First-principles data

Compound; Space group; Case; Functional; Remark; Result
LaF3(0001); -; ligand transfer F* + Al(C2H5)3 → C2H5* + AlF(C2H5)2, which hands C2H5 to a top La atom (originally bonded to 9 F), 1.33 nm² cell; rev-vdW-DF2//r2SCAN+rVV10; not checked against measurements; "adsorption energy before reaction (negative if bound) -1.35 eV; energy of the separated products relative to the separated reactants 0.86 eV; reaction energy from the separated reactants to the adsorbed products, before desorption -0.19 eV; desorption energy of the volatile product 1.05 eV"
α-Al2O3; R-3c; Pb on Al's site, net spin 1 μB at charge 0 and 0 μB at charge -1; HISS; -; "generalised configuration coordinate offset ΔQ between the 0 and -1 charge states 2.41 amu^½ Å; maximum atomic displacement between charge states 0 and -1 0.14 Å"
intermediate in the aqueous cleavage of the Si-H bond of SiH(GeH3)2-H (a cluster model of SiGe) by HF2⁻ with NH4⁺; -; "3 further explicit waters, etchant at 1 mol/L, its parts already together, associative path; at this point: adduct"; B3LYP-D4/C-PCM; -; "internuclear distance of the scissile Si–H bond to the leaving group 1.486 Å; silicon–fluorine distance in the new bond 1.857 Å; angle between the newly formed bond and the leaving-group bond 88 °"
amorphous sp² network of BN; -; reaction B-N + HCl → B-Cl + H-N of one molecule with one B-N bond, one bond chosen for a low-lying TS, d(B–N) = 1.45 Å, ∠B–N–B = 112° and 115° from this bond, 3 N on the attacked B, 3 B on the leaving N; r2SCAN+rVV10; "the glass is a bond-switching model; the molecule falls apart with next to no barrier; the attacked bond doesn't fully break"; ZPE-corrected minus uncorrected reaction energy (both measured from the free gas and the empty glass) 0.18 eV
Si(SiH₃)F₂-H + OH⁻ + N(CH₃)₄⁺ (aq), Si-H bond cleavage (Si cluster); -; 3 more waters included explicitly, 1 mol dm⁻³ etchant with its components already associated, proceeds associatively; PBE0-D3(BJ)/SMD//B3LYP-D4; "this method missed its lab check; in ωB97M-V/SMD it lies below a neighboring minimum, so is no barrier from that side"; ΔG(separated reactants → TS3) at 25 °C with 2 H transfers in TS3 -7.4 kJ mol⁻¹
an O vacancy holding one H in amorphous SnO2; -; -; DD-PBE0; "a learned potential made the glass; not checked against measurements"; "σ over sites of the H insertion energy per atom, from H₂ gas into the vacancy, empty charge state 0, filled charge state +1, EF = CBM 0.87 eV; σ over sites of the H insertion energy per atom, from H₂ gas into the vacancy, empty charge state +2, filled charge state +1, EF = CBM 0.56 eV"
4H-silicon carbide; No. 186; point defect S_Si, 4H, q = -1, Cs symmetry; HSE06 at r2SCAN's lattice; -; mean bond length d_S–C from the defect S to its 3 nearest C atoms (96-atom host supercell, 1×1×1 k-mesh) 1.900 Å
polar orthorhombic (Pca21) ZrO2 with Be on 3.12% of the cation sites and compensating vacancies on 1.56% of the O sites; -; clamped to the polar phase's (001) plane at +2% biaxial strain, in its own lowest orientation, one quasi-random Zr31BeO63 cell; HSE06 on r2SCAN+rVV10 geometries; not checked against measurements; energy difference from the polar Pca2_1 film, E − E_film(Pca2_1) -3.8 meV per formula unit
B- and P-doped silica glass with B:P:Si = 3:2:14 (simulated as Si₂₈B₆P₄O₇₅); -; reaction Si-O + HBr → Si-Br + H-O of one molecule with one Si-O bond, r(Si–O) = 1.62 Å, θ(Si–O–B) = 123°, one bond selected for low ETS, attacked Si CN = 4 (O), leaving O CN = 1 (B) + 1 (Si); r2SCAN+rVV10; "the glass is a bond-switching model; other bonds change too"; ZPE-corrected minus uncorrected reaction energy (both measured from the free gas and the empty glass) 0.17 eV
monoclinic ZrO2; P21/c; Cr on Zr's site, charge 0, spin 1, about C1 symmetry, nucleus: Zr with 7 O at 2.06 to 2.28 Å, 3.27 Å from the atom with the most spin; DD-PBE0 on HSE06 geometries; "hardly checked against measurements for such a metal; the isotropic part lacks core polarization"; ⁹¹Zr anisotropic hyperfine coupling constant b (A∥ = a + 2b) -0.56 MHz
adsorbate-free Al(111); -; "Cl atom (in Cl2HSi; bonded to Si, and to Al of the surface) of reacted SiHCl3 (split into Cl2HSi (on Al) and Cl (on Al)), coverage 0.91 × 10¹⁴ cm⁻²"; PBEsol ΔSCF on r2SCAN+rVV10 geometries; "not checked against measurements; other products may be lower"; BE(Cl 2p3/2) + Φ(adsorbate-free surface) − BE(Cl 2p3/2, Cl bonded to Si in SiHCl₃ gas) -3.05 eV
As-doped 2H-MoTe₂ (P63/mmc, 6.25% of Te sites substituted, 1.6×10²¹ cm⁻³); -; layered bulk crystal, periodic neutral dopants, pristine r2SCAN+rVV10 cell, no SOC; HSE06 on r2SCAN+rVV10 geometries; "not checked against measurements; its carriers are neither clearly free nor bound"; "dopant-induced CB edge shift (host-core reference) 0.083 eV; CBM spectral weight 93 %; As contribution to the conduction band minimum 0.6 %"